DFT results

- zinc-blende SiC, Nb at the Si position (Nb(Si)), charge state +1, free-carrier scattering neglected, defect concentration 1 × 10²⁰ cm⁻³: HSE06 (partly with r2SCAN force constants) + T-matrix and Boltzmann transport (remark: the same calculation in r2SCAN missed its lab check on dopants that give free carriers; may not be converged in the phonon mesh; from a small supercell, whose images affect the defect strongly) lattice thermal conductivity at room temperature with defect scattering from the mass difference only 241 W/mK